Simulation summary

Task: estimate the PBEsol result for Rb4I3BrF4 (space group Amm2, orthorhombic) (remark: without LO-TO splitting).
Answer: ω_max(Γ) 276 cm^-1

Q: What does r2SCAN+rVV10 give for Ba2OsBiO6 (space group R-3, rhombohedral) (1.5 GPa) (remark: not the ground state)?
A: The highest spin magnetic moment among all atomic sites is 1.615 Bohr magnetons.

Task: estimate the HSE06 result for Tl2AlGaS4 (space group I-42m).
Answer: theoretical Eg 0.0 eV

Q: What does PET-OMAD-S (machine-learned potential) give for Mg2AgInSe4 (space group I-42m, tetragonal)?
A: The average volume per atom is 27 Å³/atom.

Q: What does PBEsol give for Ta2W4Ru (space group R-3m, rhombohedral)?
A: The elastic stiffness coefficient c33 is 455.4 GPa, the elastic stiffness coefficient c44 is 132.1 GPa, the polycrystalline Poisson's ratio ν (Hill average) is 0.307, the polycrystalline longitudinal sound velocity is 5.085 km/s, the transverse acoustic velocity vT in polycrystalline form is 2.684 km/s and the θD from elastic constants is 355.5 K.

Task: estimate the PBEsol result for KLaTe2 (space group R-3m, rhombohedral).
Answer: incompressibility 27 GPa

Q: What does r2SCAN+rVV10+SOC give for SnPtS2Te2 (space group P2/m, monoclinic) (under uniaxial strain of -2.4% in the [100] direction)?
A: The ΔE vs. the undeformed cell is 1.004 meV atom⁻¹ and the uniaxial stress (tension positive) is -0.468 GPa.

Task: estimate the PET-OMAD-S (machine-learned potential) result for CaMg2NSb (space group P4/mmm, tetragonal).
Answer: average volume per atom 18 Å³/atom

Q: What does PBEsol give for MoSnO4 (space group P2_13, cubic)?
A: The average volume per atom is 16 Å³/atom.

Q: What does r2SCAN give for Hf4SnPN2 (space group P-6m2, hexagonal)?
A: The enthalpy of formation is -1.3 eV atom⁻¹.

In experiments on unstrained Sn (I41/amd), the band gap is 0 eV (a metal, no gap).
Task: estimate the HSE06 result for beta-Sn (space group I41/amd) (+0.5% uniaxial strain along [100]).
Answer: theoretical Eg 0.0 eV

Q: What does DD-PBE0 give for ScGaAl2N4 (space group P-42m) (+1% biaxial strain in the (001) plane)?
A: The theoretical Eg is 4.3 eV.

Q: What does SevenNet-0 (machine-learned potential) give for lutetium orthotantalate (space group Cmcm, orthorhombic) (remark: without LO-TO splitting)?
A: The ω_max(Γ) is 888 cm^-1.

Q: What does CHGNet 0.3.0 (machine-learned potential) give for tungsten diarsenide (space group C2/m, monoclinic) ((001) in-plane biaxial strain of -0.5%) (remark: without LO-TO splitting)?
A: The ω_max(Γ) is 230 cm^-1.

Task: estimate the r2SCAN result for Pt8NiAg (space group P2/m) (remark: doubtful).
Answer: incompressibility 240 GPa

Task: estimate the LDA result for V3Cr (space group P4/mmm, tetragonal).
Answer: near-Fermi-level density of states (DOS, window half-width ≈ 0.2 eV) 1.355 states/eV per atom and average band velocity magnitude at EF 3.862 10⁵ m/s